Crystal; Symmetry; Functional; Result
Fr₂LiGdCl₆; Fm3̄m; r2SCAN+rVV10; "nearest-neighbour Li–Cl distance 2.59 Å; nearest-neighbour Gd–Cl distance 2.66 Å; nearest-neighbour Fr–Cl distance 3.72 Å"
Y₂Sc₂Sn₂N; I4/mmm; r2SCAN; "nearest-neighbour Sc–N distance 2.22 Å; nearest-neighbour Y–N distance 2.55 Å; nearest-neighbour Sc–Sn distance 3.10 Å"